{"compound": "MoCl4 adsorbed on Si-terminated tetragonal MoSi2(112) precovered with 6.5 CH3 per nm²", "system": "1.24 nm² cell", "method": "optB88-vdW//rev-vdW-DF2", "remark": "the same calculation in rev-vdW-DF2 missed its lab check on clean surfaces; the surface itself rearranges; the layer rearranges into a higher form than its reference, and a lower one may exist; it may split as it lands; the layer has a lower arrangement that the search missed; may include a further rebuilding of the surface", "weakening of adsorption relative to the clean surface (positive if weaker) [eV]": 1.77}
{"compound": "surface-hydroxylated m-ZrO2(-111) (4.5 OH_br/nm²)", "system": "surface O atom (bonded to H and Zr, and to Si of the adsorbate; 0.1 Å above the adsorbate-free surface's top heavy atom) beside intact adsorbed SiH2I2, coverage 0.75 per nm²", "method": "PBEsol ΔSCF on r2SCAN+rVV10 geometries", "remark": "its lab check passed, but had no case like this; at best metastable, as a reacted form is lower; a bond of the surface opens", "O 1s BE (vs. E_vac of the adsorbate-free surface, one-point calibration to experiment) [eV]": 536.84, "XPS chemical shift of O 1s from the substrate component [eV]": 2.01}
{"compound": "clean rutile TiO2(110) surface", "system": "C atom (in C2H5; bonded to 2 H and C, and to Ti of the surface) of the adsorbed product of the step ZnEt2 → ZnEt* + Et*, coverage 0.87 per nm²", "method": "r2SCAN on r2SCAN+rVV10 geometries", "remark": "the product may have lower forms", "ground-state Bader charge of C [e]": -0.37, "final-state Bader charge of C, including the core-hole charge [e]": -1.20, "ΔN_Bader of the adsorbate (core-hole state minus ground state, overestimates charge transfer)": 0.43}
{"compound": "zinc oxide (ZnO)", "system": "silver substituting for zinc next to magnesium substituting for zinc, charge +1, spin 1, about C1 symmetry, nucleus: O with 1 Mg at 1.93 Å, 2 Zn at 1.98 to 2.00 Å and 1 Ag at 2.09 Å, 2.09 Å from the atom with the most spin", "method": "r2SCAN on HSE06 geometries", "remark": "in a test radical the isotropic part was over 25% off the all-electron value", "isotropic hyperfine interaction with the oxygen-17 nucleus [MHz]": -12.6, "anisotropic part b of the ¹⁷O hyperfine interaction (A∥ = a_iso + 2b) [MHz]": -9.93}